Simulation summary

WMo2S6 [Cm, monoclinic], S_Mo^{0} defect, 36-atom cell; r2SCAN+D3(BJ); theoretical max. energy gap near EF 0.387 eV; theoretical highest occupied to lowest unoccupied eigenvalue gap 0.387 eV
TaW6Mo [P4/mmm, tetragonal], Mo_W^{0} defect (site 3 of 3), 32-atom cell; r2SCAN; average outward movement of the atoms coordinating the defect site -0.003 Å; displacement d_max of the most displaced host atom 0.007 Å
BaSi2 [P4332], In substituting for Si, 1 in 16; LDA; theoretical highest occupied to lowest unoccupied eigenvalue gap 0.000 eV
MgNi5, (010) slab, about 11 Å thick, with Pt for the outermost Ni; PBEsol+SOC; total magnetic moment per atom 0.2 μB/atom
ordered Si0.5Ge0.5 [R3m, rhombohedral], V_Si^{0} defect (site 8 of 8), 48-atom cell, Si-rich; HSE06 (remark: doubtful: it includes the strain energy of another functional's geometry); formation enthalpy 3.3 eV
ordered In0.5Ga0.5As0.25Sb0.75 [Amm2, orthorhombic], As_Sb^{0} defect (site 1 of 2), 32-atom cell, from the pure elements; r2SCAN+SOC (remark: doubtful: it includes the strain energy of another functional's geometry); formation enthalpy -0.3 eV
PtPd8Sn2 [Immm]; PBEsol; bulk elastic modulus 171 GPa
InTaO4 [Cmmm], (100) surface, 10.1 Å film; MACE-MPA-0 (machine-learned potential); surface energy per unit area 1.8 J/m²